Ca(V0.625Al0.375)2O4 (Pnma), disordered solid solution
functional: r2SCAN+U
average magnitude of the local V spin moment (atomic spheres): 1.50 Bohr magnetons

Co21Ga0.5Cr1.5B6 (Fm-3m), disordered solid solution
functional: DFT-r2SCAN
average magnitude of the local Co spin moment (atomic spheres): 1.44 Bohr magnetons
average magnitude of the local Cr spin moment (atomic spheres): 2.47 Bohr magnetons
average magnitude of the local B spin moment (atomic spheres): 0.08 Bohr magnetons

V0.25Zr0.75N (Fm-3m), disordered solid solution
functional: DFT-r2SCAN
average magnitude of the local V spin moment (atomic spheres): 1.75 Bohr magnetons

VMo0.25P0.75O5 (P4/n), random alloy
functional: r2SCAN+U+rVV10
average magnitude of the local V spin moment (atomic spheres): 0.18 Bohr magnetons

Zn(V0.375Al0.625)2O4 (I41/amd), disordered solid solution
functional: r2SCAN+U
average magnitude of the local V spin moment (atomic spheres): 1.51 Bohr magnetons

Mo0.5Mn0.5B (Cmcm), disordered solid solution
functional: DFT-r2SCAN
average magnitude of the local Mn spin moment (atomic spheres): 2.70 Bohr magnetons

Sc0.25Mn0.75S (Fm-3m), disordered solid solution
functional: DFT-r2SCAN
average magnitude of the local Mn spin moment (atomic spheres): 4.24 Bohr magnetons
average magnitude of the local Sc spin moment (atomic spheres): 0.14 Bohr magnetons

Ni2Si0.25Ge0.75O4 (Fd-3m), disordered solid solution
functional: r2SCAN+U
average magnitude of the local Ni spin moment (atomic spheres): 1.70 Bohr magnetons
average magnitude of the local O spin moment (atomic spheres): 0.07 Bohr magnetons

Mg0.625Cr0.375O (Fm-3m), disordered solid solution
functional: DFT-r2SCAN
remark: The cell didn't keep the structure that is given, since it was strained by 7%, so its values are those of a distorted form
average magnitude of the local Cr spin moment (atomic spheres): 3.02 Bohr magnetons

Ni0.625Zn0.375O (Fm-3m), disordered solid solution
functional: r2SCAN+U
average magnitude of the local Ni spin moment (atomic spheres): 1.67 Bohr magnetons

Ni0.875Sn0.125O (Fm-3m), random alloy
functional: r2SCAN+U
average magnitude of the local Ni spin moment (atomic spheres): 1.64 Bohr magnetons

Ca(Ni0.25Co0.75)2Ge2 (I4/mmm), disordered solid solution
functional: DFT-r2SCAN
average magnitude of the local Co spin moment (atomic spheres): 0.78 Bohr magnetons
average magnitude of the local Ni spin moment (atomic spheres): 0.19 Bohr magnetons

Ni0.875Mg0.125TiO3 (R-3), disordered solid solution
functional: r2SCAN+U
average magnitude of the local Ni spin moment (atomic spheres): 1.69 Bohr magnetons

(Gd0.875La0.125)2Sn2O7 (Fd-3m), disordered solid solution
functional: DFT-r2SCAN
average magnitude of the local Gd spin moment (atomic spheres): 6.85 Bohr magnetons

CaV0.625Sn0.375O3 (Pnma), random alloy
functional: r2SCAN+U
average magnitude of the local V spin moment (atomic spheres): 0.78 Bohr magnetons

CaV0.5Mn0.5O3 (Pnma), disordered solid solution
functional: r2SCAN+U
average magnitude of the local Mn spin moment (atomic spheres): 2.93 Bohr magnetons
average magnitude of the local V spin moment (atomic spheres): 0.33 Bohr magnetons

Fe0.5Cd0.5Pt (P4/mmm), random alloy
functional: DFT-r2SCAN
average magnitude of the local Fe spin moment (atomic spheres): 3.37 Bohr magnetons
average magnitude of the local Pt spin moment (atomic spheres): 0.24 Bohr magnetons

(Ba0.1Ca0.9)2CuO3 (Immm), disordered solid solution
functional: DFT-r2SCAN
average magnitude of the local Cu spin moment (atomic spheres): 0.47 Bohr magnetons
average magnitude of the local O spin moment (atomic spheres): 0.05 Bohr magnetons

LaTi0.25Cr0.75O3 (Pnma), disordered solid solution
functional: r2SCAN+U
average magnitude of the local Cr spin moment (atomic spheres): 2.36 Bohr magnetons
average magnitude of the local Ti spin moment (atomic spheres): 0.62 Bohr magnetons

Ni3Pt0.5Al0.5 (Pm-3m), disordered solid solution
functional: DFT-r2SCAN
average magnitude of the local Ni spin moment (atomic spheres): 0.60 Bohr magnetons
average magnitude of the local Pt spin moment (atomic spheres): 0.28 Bohr magnetons

Lu2Ru1.25Sn0.75O7 (Fd-3m), random alloy
functional: DFT-r2SCAN
average magnitude of the local Ru spin moment (atomic spheres): 1.20 Bohr magnetons

Fe0.5Ti0.5Pt3 (Pm-3m), disordered solid solution
functional: DFT-r2SCAN
average magnitude of the local Fe spin moment (atomic spheres): 3.63 Bohr magnetons

Mo0.75Cr0.25Te2 (P63/mmc), disordered solid solution
functional: r2SCAN+rVV10
average magnitude of the local Mo spin moment (atomic spheres): 0.39 Bohr magnetons
average magnitude of the local Cr spin moment (atomic spheres): 2.46 Bohr magnetons
average magnitude of the local Te spin moment (atomic spheres): 0.05 Bohr magnetons

Ni0.667Cu0.333Nb2O6 (Pbcn), disordered solid solution
functional: r2SCAN+U
remark: The cell didn't keep the structure that is given, since the atoms of one kind of site moved 0.08 Å together, so its values are those of a distorted form
average magnitude of the local Cu spin moment (atomic spheres): 0.71 Bohr magnetons
average magnitude of the local Ni spin moment (atomic spheres): 1.70 Bohr magnetons

La0.125Y0.875VO3 (Pnma), disordered solid solution
functional: r2SCAN+U
average magnitude of the local V spin moment (atomic spheres): 1.52 Bohr magnetons

LuV0.25Rh0.75O3 (Pnma), disordered solid solution
functional: r2SCAN+U
average magnitude of the local V spin moment (atomic spheres): 1.45 Bohr magnetons

YGe0.75Co0.25 (Cmcm), disordered solid solution
functional: DFT-r2SCAN
average magnitude of the local Y spin moment (atomic spheres): 0.06 Bohr magnetons
average magnitude of the local Co spin moment (atomic spheres): 1.53 Bohr magnetons

Mg0.938Mn0.062Te (P63mc), disordered solid solution
functional: r2SCAN+rVV10
average magnitude of the local Mn spin moment (atomic spheres): 4.41 Bohr magnetons

Ag2Zn0.75Fe0.25SiS4 (Pc), disordered solid solution
functional: DFT-r2SCAN
average magnitude of the local Fe spin moment (atomic spheres): 3.26 Bohr magnetons

Ni0.5Co0.5Ta2O6 (P42/mnm), disordered solid solution
functional: r2SCAN+U
average magnitude of the local Co spin moment (atomic spheres): 2.62 Bohr magnetons
average magnitude of the local Ni spin moment (atomic spheres): 1.71 Bohr magnetons

NiTi0.75Mn0.25O3 (R-3), disordered solid solution
functional: r2SCAN+U
average magnitude of the local Ni spin moment (atomic spheres): 1.68 Bohr magnetons
average magnitude of the local Mn spin moment (atomic spheres): 2.54 Bohr magnetons
average magnitude of the local O spin moment (atomic spheres): 0.06 Bohr magnetons

NbNi0.5Cr0.5P (Pnma), disordered solid solution
functional: DFT-r2SCAN
average magnitude of the local Nb spin moment (atomic spheres): 0.08 Bohr magnetons
average magnitude of the local Cr spin moment (atomic spheres): 1.33 Bohr magnetons